{"formula": "Ge7Sb2Se10", "sg": "#166", "xc": "r²SCAN+rVV10", "formation energy per atom [eV/atom]": -0.22}
{"formula": "CsScW2O8", "sg": "#164", "xc": "r2SCAN", "high-frequency dielectric constant ε∞ (r2SCAN)": 2.84}
{"formula": "TaRe", "sg": "#221", "xc": "r²SCAN, at 300 K with vibrations", "mean atomic volume at room temperature (r²SCAN, lattice vibrations included) [Å^3/atom]": 16.26}
{"formula": "naphthalene (C10H8)", "xc": "r²SCAN+rVV10", "CBM effective mass [m₀]": 4.94}
{"formula": "Cu3S2", "sg": "#194", "xc": "r2SCAN", "ρ [g cm⁻³]": 5.34, "cohesive energy (E_coh) [eV/atom]": 3.75, "D(EF) [per eV per atom]": 0.511}
{"formula": "BaBeAlI7", "sg": "#1", "xc": "r²SCAN+rVV10", "lowest zone-centre optical mode frequency [cm⁻¹]": 12, "maximum zone-center phonon frequency with LO-TO splitting [cm⁻¹]": 486}
{"formula": "CrB-type molybdenum monoboride", "xc": "PBEsol", "PBEsol temperature derivative of pressure at constant volume and 300 K [MPa/K]": 5.24}
{"formula": "delafossite CuAlO2", "sg": "R-3m", "xc": "r²SCAN+rVV10 with independent particles and HSE06's gap, at 589 nm", "birefringence Δn at 589 nm for a photon energy below the direct gap": 0.378, "real part of the refractive index at 589 nm (provided the direct gap exceeds the photon energy)": 2.25}
{"formula": "ZrNiPb half-Heusler", "xc": "r2SCAN", "ρ [g cm⁻³]": 9.97, "decomposition energy ΔEd (compound minus competing phases) [meV atom⁻¹]": -121, "cohesive energy (E_coh) [eV/atom]": 4.89}
{"formula": "Al2GeS4", "sg": "P-3m1", "xc": "r²SCAN+rVV10", "ρ [g cm⁻³]": 2.85, "decomposition energy ΔEd (compound minus competing phases) [meV atom⁻¹]": 106, "cohesive energy (E_coh) [eV/atom]": 4.29}
{"formula": "gallium monochloride (GaCl)", "sg": "#225", "xc": "vdW-DF3-opt2", "total magnetic moment per atom [μB per atom]": 0.00}
{"formula": "Na3H(OH)2", "sg": "#8", "xc": "r2SCAN", "ε∞": 2.46, "lowest zone-centre optical mode frequency [cm⁻¹]": 97, "maximum zone-center phonon frequency with LO-TO splitting [cm⁻¹]": 3743, "mean wavenumber of the polar vibrational modes [cm⁻¹]": 143}